Q: What does r2SCAN+rVV10 give for an O atom (bonded to 3 Al of the surface) of reacted Mo(CO)6 (split into C6MoO5 (on Al) and O (on Al)) on bare Al(111) (coverage 0.91 per nm²) (remark: other products may be lower)?
A: The shortest O–Al_surf bond distance is 1.81 Å, the longest O–Al bond length to the surface is 1.83 Å and the height h above the top non-H atom of the adsorbate-free slab is 0.8 Å.

Q: What does r2SCAN+rVV10 give for a surface O atom (bonded to 2 Al, and to W of the adsorbate; 0.1 Å above the adsorbate-free surface's top heavy atom) beside the adsorbed product of the step O-H* + O-WCl4* → (O)2WCl3* + HCl (earlier: WCl5 binds at O-H and loses Cl as HCl) on hydroxylated α-Al2O3(0001), with 15.3 bridging OH per nm² (coverage 0.73 per nm²) (remark: the product may have lower forms)?
A: The O-Al bond length (min) is 1.89 Å, the max. O-Al bond distance is 2.16 Å and the distance from surface O to the bonded W atom of the adsorbate is 1.82 Å.